Simulation summary

Formula & Space group & Case & Theory & Remark & Result \\
\hline
O-site N in amorphous Ga-Zn mixed oxide ([Ga]:[Zn] = 1:5) & - & O site originally coordinated by four Zn atoms at 1.89, 1.94, 1.96 and 2.19 Å & HSE06 (relaxed in HSE06) & a learned potential made the glass; not checked against measurements, and a related check on crystals missed; the RPA puts such levels lower in energy; one site in one model & transition level ε(+1/-1) measured down from the CBM 0.88 eV \\
FeB-type HfSi & Pnma & (100) top surface, current along [010], single crystal with fully diffuse surfaces & r2SCAN + a Boltzmann size-effect model & not checked against measurements; its bulk resistivity comes from a calculation that missed its lab check & resistivity of a 5 nm wide square wire at 295 K 70.4 μΩ-cm; resistivity of a 10 nm wide square wire at 295 K 44.1 μΩ-cm; resistivity of a 20 nm wide square wire at 295 K 30.4 μΩ-cm \\
the gas-phase ion-pair formation e⁻ + ScCp2 → ScCp⁺ + Cp⁻ + e⁻ & - & - & ωB97M-V//ωB97X-D3(BJ) & not checked against measurements & thermochemical threshold at 0 K 8.11 eV \\
the reaction Ru(acac)(CO)2* → Ru(CO)2* + acac* on Ru(10-11) & - & acac: acetylacetonate & harmonic transition-state theory on optB88-vdW//rev-vdW-DF2 & the same calculation in rev-vdW-DF2 missed its lab check on barriers & log₁₀ of the forward rate constant k$_{f}$ (s⁻¹) at 200 °C -0.5; log₁₀ of the forward rate constant k$_{f}$ (s⁻¹) at 300 °C 1.7; log₁₀ of the forward rate constant k$_{f}$ (s⁻¹) at 400 °C 3.3; log10 of the backward rate constant in site⁻¹ s⁻¹ at 300 °C and unit coverages 0.4 \\